Computed values

Task: estimate the r2SCAN molecular dynamics result for the recoil ejection of HBr from the surface of (-111) surface of monoclinic HfO2, originally clean, then dosed with 6.9 HBr per nm² (0.3131 eV recoil of HBr as a whole along the outward surface normal, no covalent bonds to the surface, Br outermost, 1.31 nm² cell, 0 K, single trajectory).
Answer: peak force opposing HBr ejection 0.18 eV/Å, increase in HBr height at maximum force F_max 0.600 Å, HBr exit angle relative to the normal as it clears the surface 14 deg, surface-parallel component of the HBr translational energy at escape 0.01 eV, internal kinetic energy E_kin,int of HBr on clearing the surface 0.00 eV and kinetic energy of the substrate when the HBr group clears the surface 0.02 eV